Calculated properties

r2SCAN+D3(BJ) predicts that monoclinic ZrSnS3Se (space group Cm) has a density of 4.447 g/cm³, a mean distance to the nearest neighbour of 2.580 Å, a lattice constant a of 13.46 Å, a lattice constant b of 3.696 Å, a lattice constant c of 6.491 Å and a β of the conventional cell of 117.1 °.
DFT-r2SCAN gives NaGaSe2 (space group R-3m) a density of 4.838 g/cm³, a mean distance to the nearest neighbour of 2.708 Å, a lattice constant a of 3.792 Å and a mean distance from the Na site to its 6 nearest neighbours of 2.978 Å.
DFT-r2SCAN gives orthorhombic Ag3Cu2 (space group Immm) a density of 9.972 g/cm³, a mean distance to the nearest neighbour of 2.704 Å, a lattice constant a of 2.843 Å, a lattice constant b of 3.658 Å, a lattice constant c of 14.43 Å and a mean distance from the Cu site to its 12 nearest neighbours of 2.761 Å.
DFT-r2SCAN gives orthorhombic Al2GaIn3P6 (space group Pmm2) a density of 3.952 g/cm³, a mean distance to the nearest neighbour of 2.424 Å, a lattice constant a of 4.009 Å, a lattice constant b of 12.03 Å, a lattice constant c of 5.696 Å and a mean distance from the P site to its 4 nearest neighbours of 2.461 Å.
DFT-r2SCAN predicts that rhombohedral Nb3Ti4 (space group R-3m) has a density of 6.386 g/cm³, a mean distance to the nearest neighbour of 2.555 Å, a lattice constant a of 4.828 Å, a lattice constant c of 18.17 Å and a mean distance from the Ti site to its 8 nearest neighbours of 2.848 Å.
rVV10 predicts that tetragonal Bi3S3Te2 (space group I4/mmm) has a density of 7.173 g/cm³, a mean distance to the nearest neighbour of 2.799 Å, a lattice constant a of 4.354 Å, a lattice constant c of 47.78 Å and a mean distance from the Te site to its 4 nearest neighbours of 3.079 Å.
DFT-r2SCAN predicts that LiAgAsCl6 (space group C2) has a density of 2.855 g/cm³, a mean distance to the nearest neighbour of 2.380 Å, a β of the conventional cell of 116.6 ° and a mean distance from the Li site to its 6 nearest neighbours of 2.551 Å.
DFT-r2SCAN predicts that orthorhombic Co2IrNi (space group F222) has a density of 12.94 g/cm³, a mean distance to the nearest neighbour of 2.550 Å, a mean distance from Ir to its 12 nearest neighbours of 2.558 Å and a mean distance from Ni to its 12 nearest neighbours of 2.558 Å.
DFT-r2SCAN predicts that cubic Hf4BN3 (space group Pm-3m) has a density of 13.16 g/cm³, a mean distance to the nearest neighbour of 2.296 Å, a lattice constant a of 4.591 Å and a mean distance from the Hf site to its 6 nearest neighbours of 2.296 Å.
rVV10 gives trigonal InGeCrF6 (space group P3) (-1.5% uniaxial strain parallel to [11-20]) a density of 3.985 g/cm³, a mean distance to the nearest neighbour of 2.010 Å and a mean transverse strain of 0.759 %.
DFT-HSE06 gives tetragonal InRbF2Cl2 (space group P4/mmm) a density of 3.473 g/cm³, a mean distance to the nearest neighbour of 2.448 Å, a lattice constant a of 4.222 Å, a lattice constant c of 8.295 Å and a mean distance from the Rb site to its 8 nearest neighbours of 3.427 Å.
DFT-r2SCAN gives Zn2SnGe2O8 (space group C2/m) a density of 6.082 g/cm³, a mean distance to the nearest neighbour of 1.930 Å, a lattice constant a of 9.928 Å, a lattice constant b of 5.726 Å, a lattice constant c of 5.160 Å and a β of the conventional cell of 103.3 °.